Simulation summary

Within DFT (LDA), CdSnS$_3$ in R3m (+1.5% strain applied along the [1-100] axis) is found to have a computed band-gap energy of 0.00 eV.